First-principles data

* KScW$_2$O$_8$ [P2/c]: r2SCAN magnetization M 0.00 μB per atom
* LiYZr$_2$O$_6$ [Pmn2$_1$]: r2SCAN magnetization M 0.00 μB per atom
* PdVBr4 [P2/m]: r2SCAN (remark: the magnetic order is undecided) magnetization M 0.17 μB per atom
* Y$_2$Te$_3$ [R-3m]: r2SCAN+rVV10 magnetization M 0.00 μB per atom